First-principles data

When the neutral V$_\text{Sb}$ defect in monoclinic In$_{3}$AsSb$_{2}$ in Cm (30-atom supercell) is calculated with DFT-PBEsol, the calculated occupied-unoccupied gap is 0.000 eV.
When a θ-Al$_{2}$O$_{3}$(0 0 1) slab (21.9 Å thick film) is calculated with rigid-ion Morse (force field), the surface energy per unit area is 2.47 J m-2. In the lab, Al2O3 (phase not stated) shows a mean surface energy of 0.905 J/m² (face).
When tetragonal ordered Ga$_{0.2}$Al$_{0.8}$As in I-4 is calculated with MACE-MPA-0+D3(BJ) (machine-learned potential), the VRH shear modulus G is 35.49 GPa, the Hill-averaged Young's modulus is 93.72 GPa, the ν$_{VRH}$ is 0.320, the Vickers hardness predicted by an empirical model is 5.359 GPa, the speed of sound (longitudinal, polycrystalline) is 5.777 km/s and the transverse wave speed c$_{T}$ in a polycrystalline solid is 2.971 km/s.
When an orthorhombic ZnSn$_{2}$O$_{5}$(0 0 1) slab in Cmcm (5.2 Å thick film) is calculated with DFT-PBE, the mean nearest-neighbour distance is 1.983 angstrom, the slab thickness between the outermost nuclei is 3.898 angstrom and the separation of the closest pair of atoms is 1.917 angstrom.
We ran DFT-PBEsol on the (010) surface of Te2GeO6 in P21/c (6.9 Å film) and found that its surface energy per unit area is 0.49 J m-2.
When monoclinic TaSnS$_{4}$ in P2/m is calculated with r2SCAN+D3(BJ), the average interlayer spacing is 5.776 angstrom.
When orthorhombic Ti$_{2}$Cu$_{12}$AlNi in Fmm2 is calculated with DFT (LDA) (remark: doubtful: it includes the strain energy of another functional's geometry), the mixing energy relative to TiCu$_{6}$Al and TiCu$_{6}$Ni in the Pmm2 structure is 0.311 meV per atom.
When the W$_\text{Mo}$ defect in tetragonal MoGeSi in I4mm (substituted fraction x = 1/9) is calculated with TPSS, the D(E) averaged from about 0.4 eV below to about 0.4 eV above E$_{F}$ is 0.167 states/eV per atom.
We ran DFT-PBE on an orthorhombic Na$_{2}$SeO$_{4}$(0 1 0) slab in Fddd (10.4 Å thick film) and found that its surface energy per unit area is 0.32 J m-2.
When the Bi$_\text{W}$ defect in a sheet of WTe$_{2}$ (biaxial strain ε$_{∥}$ = -0.75%, Bi doping level 25%) is calculated with MS2, the E$_{vac}$ − E$_{F}$ is 4.47 eV.
When a cubic AlN(1 1 0) slab in F-43m (6.2 Å thick film) is calculated with r2SCAN+rVV10, the EA is 2.98 eV. Measurements on AlN (phase not stated) find an electron affinity of 1.9 eV (clean surface, approximate).
When a m-HfO$_{2}$(0 0 1) slab (5.3 Å thick film) is calculated with DFT-PBE, the ionisation energy is 7.04 eV.